Computed values

Calculations on ZrHfRu (I4mm) with SOGGA yield a N(E) within ~0.2 eV of EF of 0.956 states/eV per atom and a mean Fermi velocity ⟨vF⟩ of 3.243 10⁵ m/s. Calculations on Mg₄ZnS₂Se₃ (Imm2, no. 44) with PBEsol yield a min. optical phonon freq. at Γ (imag. as negative) of 48.66 1/cm, a mean clamped-ion dielectric constant of 4.920 and a n_avg (long-wavelength limit, mean over directions) of 2.218. Calculations on CdZn₂S₃ (I4̄m2, no. 119) (under biaxial strain of +1.5% in the (001) plane) with DSH yield a calculated lowest direct bandgap of 3.229 eV. With LDA, we obtain for NiB₄ (R3̄m, no. 166) (under biaxial strain of +2% in the (0001) plane) a calculated band gap Eg of 0.00 eV. With rMGGAC, we obtain for Na₂H₂SSe (Pm, no. 6) (remark: doubtful) a directionally averaged hole effective mass (harmonic mean) of 0.875 m_e. With PBEsol, we obtain for Nb₄AsP₃ (Pmm2, no. 25) (under biaxial strain of -4.5% in the (001) plane) (remark: without LO-TO splitting) a highest Γ-point phonon frequency of 410 1/cm. Calculations on Sc2ZnO4 (R3m) with r2SCAN+D3(BJ)-ATM yield a me* of 0.80 m_e. Calculations on irarsite (IrAsS) (P2₁3, no. 198) with rev-vdW-DF2 yield a calculated band gap Eg of 1.64 eV. With mBEEF, we obtain for BaPtSi₃ (I4mm, no. 107) a N(E) within ~0.4 eV of EF of 0.317 states/eV per atom. With HISS+SOC, we obtain for Ca₂Ta₂O₇ (Fd3̄m, no. 227) a calculated band gap Eg of 4.49 eV. With r2SCAN+SOC, we obtain for RuRhPt₂Al₄ (P4mm, no. 99) a volume of 13.8 Å³ per atom. With r²SCAN, we obtain for Hf₂GaN (R3̄m, no. 166) (remark: without LO-TO splitting) a highest Γ-point phonon frequency of 528 1/cm.